Computed values

At the r²SCAN level, Au4Zn in C2/m, no. 12 shows a volume of 16.9 Å^3/atom.
According to r²SCAN, ordered LiSrSb0.75As0.25 in Pm, no. 6 has a volumetric mass density of 4.28 g cm⁻³, an energy relative to competing phases of 12 meV atom⁻¹ and a crystal binding energy relative to isolated atoms of 3.14 eV per atom.
According to r²SCAN, Fe3Al2O2N in P-3m1 (remark: the magnetic order is undecided) has a magnetic moment of 1.12 μ_B/atom.
According to r²SCAN, the (001) face of LiThNH2 in P4/mmm, no. 123 has a surface energy σ of 0.59 J/m^2.
At the HSE06 level, GdAg12Cd11ZnGa11Te36 in Cm shows a calculated E_gap of 0.79 eV.
According to HSE06, Mg2PaN3 in C2/m has a calculated smallest direct gap of 3.31 eV and a calculated SOC-corrected band gap of 3.01 eV.
According to G0W0@r²SCAN (with r²SCAN's spin-orbit coupling added), CdAl2O4 in Pnma has a calculated direct QP gap (G₀W₀+SOC) of 5.24 eV and a calculated G0W0+SOC direct–fundamental gap difference of 0.02 eV.
According to r²SCAN, the (11-1) face of Pb2Si2O7 in C2, no. 5 (remark: may be polar) has a surface energy σ of 0.86 J/m^2.
According to r²SCAN+rVV10, Ti4SnGe6TcF32 in Cm, no. 8 has a formation energy per atom of -2.84 eV per atom.
According to r²SCAN+U, SrLaNiTaO6 in Pc, no. 7 has a shear modulus μ of 75 GPa and an elastic modulus of 195 GPa.
At the r²SCAN+rVV10 level, Sc2PdSb2 in R3m shows a formation energy per atom of -1.07 eV per atom.
According to r²SCAN+rVV10, VO(PO4) in P4/n, no. 85 has an electron self-trapping energy of 0.51 eV and an energy of the self-trapped electron level below the conduction band edge of 1.20 eV.